When half-Heusler SnCuMg is calculated with DFT (PBE), the formation energy per atom is -0.18 eV per atom. We ran PET-OMat-S (machine-learned potential) on InAlGa2AsSb3 (Cm, no. 8) and found that its formation energy per atom is -0.16 eV per atom. We ran r2SCAN meta-GGA on VWNb2O8 (P2/m, no. 10) (remark: doubtful: it includes the strain energy of another functional's geometry) and found that its formation energy per atom is -2.54 eV per atom. We ran r2SCAN meta-GGA on Sn3CaSeS3 (P4/mmm, no. 123) and found that its formation energy per atom is -0.91 eV per atom.